First-principles data

At the PBEsol level, B12Ge2C (No. 8) (remark: doubtful: the cell and its end members may not have kept one structure) shows an energy of mixing from B4C and B4Ge in the Cm structure of 10.02 meV/atom.
At the MACE-MPA-0 (machine-learned potential) level, B12GeC2 (No. 8) (remark: doubtful: the cell and its end members may not have kept one structure) shows an energy of mixing from B4C and B4Ge in the Cm structure of -32.53 meV/atom.